SnSrSe₃ (space group #194)
functional: PBE+D3(BJ)
density of states within about 0.2 eV of the Fermi level: 0.497 states/eV per atom

La2Ag4ZnPb (space group R-3m)
functional: DFT (LDA)
density of states within about 0.2 eV of the Fermi level: 0.411 states/eV per atom

Ga₂CuSiN₄ (space group #187), +2.25% biaxial strain in the (0001) plane
functional: PBE+D3
density of states within about 0.2 eV of the Fermi level: 0.192 states/eV per atom

Ag2PdGe (space group P3m1), at 5 GPa
functional: DFT (LDA)
remark: doubtful: the k-mesh, or the interpolation on it, may be too coarse
density of states within about 0.2 eV of the Fermi level: 0.354 states/eV per atom
mean Fermi velocity: 6.870 10⁵ m/s

NiCoSi (space group #38), on the lattice of PtNiSi
functional: RPBE
density of states within about 0.2 eV of the Fermi level: 0.974 states/eV per atom
spin polarisation near the Fermi level: -64.95 %
largest spin moment on one atom: 1.557 μB

Cu₂AsBr (space group #160)
functional: DFT (LDA)
density of states within about 0.2 eV of the Fermi level: 0.342 states/eV per atom
mean Fermi velocity: 5.163 10⁵ m/s

BiAuAg₂ (space group #216)
functional: PBE+D3(BJ)
density of states within about 0.2 eV of the Fermi level: 0.486 states/eV per atom
mean Fermi velocity: 7.092 10⁵ m/s

Al₂SbI (space group #187)
functional: DFT (LDA)
density of states within about 0.2 eV of the Fermi level: 0.397 states/eV per atom

TiRu (space group #221), on the lattice of RuAl
functional: DFT (LDA)
density of states within about 0.2 eV of the Fermi level: 0.261 states/eV per atom
mean Fermi velocity: 7.998 10⁵ m/s

gamma-ZrH, at 6 GPa
functional: DFT-PBE
density of states within about 0.2 eV of the Fermi level: 0.521 states/eV per atom
mean Fermi velocity: 3.718 10⁵ m/s

NbVO₄ (space group #65)
functional: DFT-PBEsol
density of states within about 0.2 eV of the Fermi level: 0.564 states/eV per atom
spin polarisation near the Fermi level: 82.72 %
largest spin moment on one atom: 1.485 μB

Si2CGe (space group P3m1), at 4 GPa
functional: DFT-PBEsol
density of states within about 0.2 eV of the Fermi level: 0.266 states/eV per atom
mean Fermi velocity: 6.240 10⁵ m/s

cubic perovskite RuBaO₃, at 2 GPa
functional: DFT-PBE
density of states within about 0.2 eV of the Fermi level: 0.601 states/eV per atom
spin polarisation near the Fermi level: 1.12 %
largest spin moment on one atom: 0.825 μB

V₅CN₄ (space group #166), +1% biaxial strain in the (11-20) plane
functional: DFT-r2SCAN
density of states within about 0.2 eV of the Fermi level: 0.740 states/eV per atom
energy relative to the unstrained cell: 3.427 meV/atom
mean in-plane stress, positive in tension: 6.150 GPa

alpha-Ti (space group P63/mmc)
functional: DFT-PBE
density of states within about 0.2 eV of the Fermi level: 1.044 states/eV per atom
mean Fermi velocity: 2.790 10⁵ m/s

Zn₂SrGe₂ (space group #139), +1% uniaxial strain along [100]
functional: DFT-PBE
density of states within about 0.2 eV of the Fermi level: 0.225 states/eV per atom